First-principles data

At the DFT-HSE06 level, the (110) AlZnLa surface [C2/m] (slab thickness = 15.8 Å) shows a workfunction of 3.12 eV.